{"formula": "Co2O13V4", "sg": "C2/m, No. 12", "xc": "r²SCAN+U", "ΔH_f [eV atom⁻¹]": -1.96}
{"formula": "SmGa3Al", "sg": "I-4m2", "xc": "PBEsol with Hubbard-I f levels", "calculated Hubbard-I band gap, where it vanishes or is determined by a 4f level [eV]": 0.0}
{"formula": "LiSrCa2Ag", "sg": "Amm2", "xc": "r²SCAN", "cell volume per atom [Å³ per atom]": 34.1}
{"formula": "Al2CaGa2", "sg": "I4/mmm, No. 139", "xc": "GGA-PBE", "calculated band gap E_g [eV]": 0.00}